Computed values

H2O adsorbed on a full inhibitor layer of ethanol (bound by EtOH + OH* → C2H5O* + H2O; 4.7 per nm²) on amorphous Ta2O5 with 4.7 OH per nm² (1.27 nm² cell) was studied in transition-state theory on ωB97M-V//r2SCAN+rVV10 (remark: r2SCAN+rVV10 missed its lab check on layers' densities and losses; one patch of a glass that a learned potential made; the slab has a lower form), where its Arrhenius activation energy of molecular desorption (250 °C) equals 0.55 eV, its log10 of the rate constant of molecular desorption in s⁻¹ (150 °C) equals 9.8, its log10 of the rate constant of molecular desorption in s⁻¹ (250 °C) equals 11.1, its log10 of the rate constant of molecular desorption in s⁻¹ (350 °C) equals 11.9 and its log10 of the rate constant of molecular desorption in s⁻¹ (450 °C) equals 12.5.
HfCl4 adsorbed on a full inhibitor layer of pinacolborane (bound by HBpin + H* → BC6H12O2* + H2; 3.3 per nm²), less one molecule per cell, on amorphous HfO2 with 6.7 OH per nm² (1.19 nm² cell) was studied in transition-state theory on optB88-vdW//r2SCAN+rVV10 (remark: not checked against measurements; it binds more strongly between the inhibitors; one patch of a glass that a learned potential made; with estimated vibrations), where its Arrhenius activation energy of molecular desorption (250 °C) equals 0.68 eV, its log10 of the rate constant of molecular desorption in s⁻¹ (150 °C) equals 8.3, its log10 of the rate constant of molecular desorption in s⁻¹ (250 °C) equals 9.9 and its log10 of the rate constant of molecular desorption in s⁻¹ (350 °C) equals 10.9.
Bis(cyclopentadienyl)dimethylhafnium adsorbed on a full inhibitor layer of bis(dimethylamino)dimethylsilane (bound by SiMe2(NMe2)2 → SiC6H17N2* + ½ H2; 1.9 per nm²), less one molecule per cell, on clean ruthenium (0001) surface (surface cell area 1.57 nm²) was studied in transition-state theory on optB88-vdW//r2SCAN+rVV10 (remark: not checked against measurements; with estimated vibrations), where its Arrhenius activation energy of molecular desorption (250 °C) equals 1.42 eV, its log10 of the rate constant of molecular desorption in s⁻¹ (150 °C) equals 3.5, its log10 of the rate constant of molecular desorption in s⁻¹ (250 °C) equals 6.7 and its log10 of the rate constant of molecular desorption in s⁻¹ (350 °C) equals 8.9.
MoO2Cl2 adsorbed on a full inhibitor layer of (dimethylamino)dimethyl(3,3,3-trifluoropropyl)silane (bound by SiMe2(C2H4CF3)(NMe2) + H* → SiC5H10F3* + C2H7N; 2.1 per nm²), less one molecule per cell, on non-crystalline SiO2 with 4.1 surface OH groups per square nanometer (surface cell area 1.45 nm²) was studied in transition-state theory on ωB97M-V//r2SCAN+rVV10 (remark: not checked against measurements; one patch of a glass that a learned potential made; the slab has a lower form; with estimated vibrations), where its Arrhenius activation energy of molecular desorption (400 °C) equals 0.79 eV, its log10 of the rate constant of molecular desorption in s⁻¹ (250 °C) equals 11.2 and its log10 of the rate constant of molecular desorption in s⁻¹ (400 °C) equals 13.0.
Within transition-state theory on rev-vdW-DF2//r2SCAN+rVV10, RuO4 adsorbed on a full inhibitor layer of isopropanol (bound by iPrOH → C3H7O* + ½ H2; 3.4 per nm²), less one molecule per cell, on clean copper (111) surface (surface cell area 1.48 nm²) (remark: not checked against measurements; the inhibitors move aside, over an unknown barrier; with estimated vibrations) is found to have a Arrhenius activation energy of molecular desorption (250 °C) of 2.68 eV, a log10 of the rate constant of molecular desorption in s⁻¹ (150 °C) of -14.9, a log10 of the rate constant of molecular desorption in s⁻¹ (250 °C) of -8.8 and a log10 of the rate constant of molecular desorption in s⁻¹ (350 °C) of -4.6.
MoCl5 adsorbed on a full inhibitor layer of butanethiol (bound by BuSH → C4H9S* + ½ H2; 6.1 per nm²) on bare W(110) (1.48 nm² cell) was studied in transition-state theory on r2SCAN+rVV10 (remark: not checked against measurements; each molecule is taken to wait as the bound ion; the adsorbed precursor is ionized, so this holds only at about one per cell; with estimated vibrations), where its Arrhenius activation energy of molecular desorption (400 °C) equals 1.47 eV, its log10 of the prefactor of molecular desorption in s⁻¹ (400 °C) equals 16.8, its log10 of the rate constant of molecular desorption in s⁻¹ (250 °C) equals 2.6, its log10 of the rate constant of molecular desorption in s⁻¹ (400 °C) equals 5.8 and its log10 of the rate constant of molecular desorption in s⁻¹ (550 °C) equals 7.8.
Within transition-state theory on r2SCAN+rVV10, tris(acetylacetonato)rhodium adsorbed on amorphous Si3N4 surface with 4.3 NH2 nm⁻² and 4.3 NH nm⁻² (surface cell area 2.33 nm²) (remark: not checked against measurements; one patch of a glass that a learned potential made; the slab has a lower form) is found to have a Arrhenius activation energy of molecular desorption (250 °C) of 0.99 eV, a log10 of the prefactor of molecular desorption in s⁻¹ (250 °C) of 19.3, a log10 of the rate constant of molecular desorption in s⁻¹ (150 °C) of 7.5, a log10 of the rate constant of molecular desorption in s⁻¹ (250 °C) of 9.8, a log10 of the rate constant of molecular desorption in s⁻¹ (350 °C) of 11.3 and a log10 of the rate constant of molecular desorption in s⁻¹ (450 °C) of 12.4.
Within transition-state theory on rev-vdW-DF2//r2SCAN+rVV10, MoO2Cl2 adsorbed on a full inhibitor layer of (dimethylamino)trimethylsilane (bound by SiMe3(NMe2) → SiC5H14N* + ½ H2; 1.9 per nm²) on bare cubic-phase TaN(100) with a distortion (surface cell area 1.54 nm²) (remark: not checked against measurements; its electronic state is in doubt; the ideal slab's distortion is peculiar to this cell; with estimated vibrations) is found to have a Arrhenius activation energy of molecular desorption (400 °C) of 5.02 eV, a log10 of the rate constant of molecular desorption in s⁻¹ (250 °C) of -28.6, a log10 of the rate constant of molecular desorption in s⁻¹ (400 °C) of -17.8 and a log10 of the rate constant of molecular desorption in s⁻¹ (550 °C) of -11.0.
MoCl5 adsorbed on a full inhibitor layer of acetic acid (bound by AcOH + OH* → C2H3O2* + H2O; 4.1 per nm²) on amorphous MoO3 with an OH density of 4.1 nm⁻², as a model of native Mo oxide (surface cell area 1.46 nm²) was studied in transition-state theory on optB88-vdW//r2SCAN+rVV10 (remark: not checked against measurements; a structure isn't fully relaxed; one patch of a glass that a learned potential made; the reference layer relaxed to a lower form; with estimated vibrations), where its Arrhenius activation energy of molecular desorption (400 °C) equals 1.05 eV, its log10 of the rate constant of molecular desorption in s⁻¹ (250 °C) equals 7.2, its log10 of the rate constant of molecular desorption in s⁻¹ (400 °C) equals 9.5 and its log10 of the rate constant of molecular desorption in s⁻¹ (550 °C) equals 10.9.
Within transition-state theory on ωB97M-V//r2SCAN+rVV10, tetrakis(dimethylamido)zirconium adsorbed on a full inhibitor layer of butanethiol (bound by BuSH + OH* → C4H9S* + H2O; 3.0 per nm²), less one molecule per cell, on hydroxylated monoclinic ZrO2(-111), with 4.5 bridging OH per nm² (1.33 nm² cell) (remark: not checked against measurements; it binds more strongly between the inhibitors; with estimated vibrations) is found to have a Arrhenius activation energy of molecular desorption (250 °C) of 1.72 eV, a log10 of the rate constant of molecular desorption in s⁻¹ (150 °C) of 4.7, a log10 of the rate constant of molecular desorption in s⁻¹ (250 °C) of 8.6 and a log10 of the rate constant of molecular desorption in s⁻¹ (350 °C) of 11.2.
Tricarbonyl(2,3-dimethylbutadiene)ruthenium adsorbed on hydroxylated hexagonal La2O3(0001) (10.0 OH/nm²) (surface cell area 1.20 nm²) was studied in transition-state theory on rev-vdW-DF2//r2SCAN+rVV10 (remark: not checked against measurements; the slab has a lower form; the surface has many forms, and lower ones may exist), where its Arrhenius activation energy of molecular desorption (250 °C) equals 0.53 eV, its log10 of the rate constant of molecular desorption in s⁻¹ (150 °C) equals 11.6 and its log10 of the rate constant of molecular desorption in s⁻¹ (250 °C) equals 12.8.
Within transition-state theory on rev-vdW-DF2//r2SCAN+rVV10, AlCl3 adsorbed on a full inhibitor layer of aniline (bound by aniline → C6H6N* + ½ H2; 2.6 per nm²), less one molecule per cell, on clean molybdenum (110) surface (surface cell area 1.54 nm²) (remark: not checked against measurements; with estimated vibrations) is found to have a Arrhenius activation energy of molecular desorption (250 °C) of 2.94 eV, a log10 of the rate constant of molecular desorption in s⁻¹ (150 °C) of -18.1, a log10 of the rate constant of molecular desorption in s⁻¹ (250 °C) of -11.4 and a log10 of the rate constant of molecular desorption in s⁻¹ (350 °C) of -6.9.
Bis(ethylcyclopentadienyl)ruthenium adsorbed on a full inhibitor layer of aniline (bound by aniline → C6H6N* + H*; 2.7 per nm²) on bare amorphous Al2O3 (1.11 nm² cell) was studied in transition-state theory on rev-vdW-DF2//r2SCAN+rVV10 (remark: not checked against measurements; one patch of a glass that a learned potential made; with estimated vibrations), where its Arrhenius activation energy of molecular desorption (250 °C) equals 1.07 eV, its log10 of the rate constant of molecular desorption in s⁻¹ (150 °C) equals 5.5, its log10 of the rate constant of molecular desorption in s⁻¹ (250 °C) equals 8.0 and its log10 of the rate constant of molecular desorption in s⁻¹ (350 °C) equals 9.6.
Within transition-state theory on optB88-vdW//r2SCAN+rVV10, H2 adsorbed on Cu2O(100) with a bridging-OH density of 5.6 nm⁻² (copper native-oxide model), holding the O-MoO2Br* left when MoO2Br2 reacts with O-H* and releases HBr (surface cell area 1.43 nm²) (remark: not checked against measurements) is found to have a Arrhenius activation energy of molecular desorption (250 °C) of 0.03 eV, a log10 of the rate constant of molecular desorption in s⁻¹ (150 °C) of 12.0, a log10 of the rate constant of molecular desorption in s⁻¹ (250 °C) of 12.1, a log10 of the rate constant of molecular desorption in s⁻¹ (350 °C) of 12.2 and a log10 of the rate constant of molecular desorption in s⁻¹ (450 °C) of 12.2.
Bis(ethylcyclopentadienyl)ruthenium adsorbed on a full inhibitor layer of iodoethane (bound by EtI → C2H5* + I*; 1.7 per nm²) on bare TiN(100) surface (surface cell area 1.78 nm²) was studied in transition-state theory on optB88-vdW//r2SCAN+rVV10 (remark: not checked against measurements; with estimated vibrations), where its Arrhenius activation energy of molecular desorption (250 °C) equals 1.78 eV, its log10 of the rate constant of molecular desorption in s⁻¹ (150 °C) equals -3.4, its log10 of the rate constant of molecular desorption in s⁻¹ (250 °C) equals 0.7 and its log10 of the rate constant of molecular desorption in s⁻¹ (350 °C) equals 3.4.
(cyclopentadienyl)trimethoxohafnium adsorbed on model Ru native oxide: disordered RuO2 overlayer on Ru(0001), 3.8 OH per nm² (surface cell area 1.57 nm²) was studied in transition-state theory on optB88-vdW//r2SCAN+rVV10 (remark: not checked against measurements; includes a change of the surface's moments; includes a rearrangement of the surface; its electronic state is in doubt; one patch of a glass that a learned potential made), where its Arrhenius activation energy of molecular desorption (250 °C) equals 2.22 eV, its log10 of the rate constant of molecular desorption in s⁻¹ (150 °C) equals -3.4, its log10 of the rate constant of molecular desorption in s⁻¹ (250 °C) equals 1.7, its log10 of the rate constant of molecular desorption in s⁻¹ (350 °C) equals 5.1 and its log10 of the rate constant of molecular desorption in s⁻¹ (450 °C) equals 7.6.